{"formula": "GdPaO4", "sg": "I41/amd", "xc": "DFT-r2SCAN", "bulk modulus [GPa]": 207}
{"formula": "NaBiTi2O6 (BNT)", "sg": "Cmc21, No. 36", "experiment": "Bi0.5Na0.5TiO3 (alloy, perovskite, rhombohedral, R3c): static permittivity 705 (ceramic, 298 K, at 100 kHz, 95% dense, LCR meter)", "xc": "r2SCAN+rVV10", "static dielectric constant": 44}
{"formula": "K2MnWO6", "sg": "Fm-3m, No. 225", "xc": "DFT-r2SCAN", "net magnetic moment [μB per atom]": 0.0}
{"formula": "Tl3TaSe4", "sg": "I-43m", "xc": "r2SCAN+rVV10", "density [g/cm³]": 7.55, "cohesive energy [eV/atom]": 3.95}